formula	space group	system	functional	DOS near EF (about ±0.2 eV) [states/eV per atom]	elastic strain energy [meV per atom]	direction-averaged in-plane stress σip (positive for tension) [GPa]
PbHgCu2S4	I-42m, No. 121	+2% (001) biaxial strain, out-of-plane dimension fixed	r²SCAN	0.291	7.382	2.504